Calculated properties

interstitial hydrogen in low-density amorphous InGaZnO4 (4.75 g/cm³)
functional: DD-PBE0 + transition-state theory with r2SCAN prefactors
remark: a learned potential made the glass; the activation energy is too high, to judge by measurements
sample-to-sample σ of the diffusion activation energy E_a(D), charge +1, temperature range 100–400 °C: 0.27 eV

V_O in amorphous In-Ga-Zn-O (In:Ga:Zn = 10:1:1 at. ratio)
functional: DD-PBE0 + transition-state theory with r2SCAN prefactors
remark: a learned potential made the glass; not checked against measurements
sample-to-sample σ of the diffusion activation energy E_a(D), charge +2, temperature range 100–400 °C: 0.25 eV

amorphous indium silicon oxide (In:Si = 5:1 in atomic ratio) with interstitial hydrogen
functional: DD-PBE0 + transition-state theory with r2SCAN prefactors
remark: a learned potential made the glass; the activation energy is too high, to judge by measurements on In-Ga-Zn oxides
sample-to-sample σ of the diffusion activation energy E_a(D), charge +1, temperature range 100–400 °C: 0.18 eV

amorphous indium gallium oxide (In:Ga = 1:2 in atomic ratio) with interstitial hydrogen
functional: r2SCAN + transition-state theory
remark: a learned potential made the glass; the activation energy is too high, to judge by measurements
sample-to-sample σ of the diffusion activation energy E_a(D), charge +1, temperature range 100–400 °C: 0.14 eV

interstitial H in amorphous Ga-Zn oxide (Ga:Zn = 1:2)
functional: DD-PBE0 + transition-state theory with r2SCAN prefactors
remark: a learned potential made the glass; the activation energy is too high, to judge by measurements
sample-to-sample σ of the diffusion activation energy E_a(D), charge +1, temperature range 100–400 °C: 0.15 eV